{"compound": "Zr2Ni9Al", "space_group": "P4/mmm", "method": "r²SCAN", "interband ε2 (3 eV)": 20, "interband ε2 (5 eV)": 7.1}
{"compound": "Sr2Pd6In", "space_group": "C2/m", "method": "r²SCAN", "permittivity at 633 nm (ε1)": -2.8, "permittivity at 633 nm (ε2)": 16}
{"compound": "La3InAl2", "space_group": "P-3m1", "method": "r²SCAN", "colour CIELAB (L*)": 81, "colour CIELAB (a*)": -2, "colour CIELAB (b*)": -5, "colour CIELAB (C*)": 6}
{"compound": "La4PS3", "space_group": "Pm-3m", "method": "r²SCAN+rVV10", "plasma frequency [eV]": 4.84, "rms Fermi velocity [×10⁵ m/s]": 7.28, "resistivity times mean free path [×10⁻¹⁶ Ω m²]": 15.5}